DFT results

| compound | system | method | remark | barrier to reach the tetragonal phase [meV per formula unit] |
|---|---|---|---|---|
| polar Pca2₁ phase of HfO2 with 18.8 cat.% Ga and compensating vacancies on 4.69% of O sites | stress-free, one quasi-random Hf26Ga6O61 cell, uniform polarization reversal through the tetragonal structure | HSE06 on r2SCAN+rVV10 geometries | not checked against measurements; the tetragonal structure is distorted; the reversed state isn't stable | 10.8 |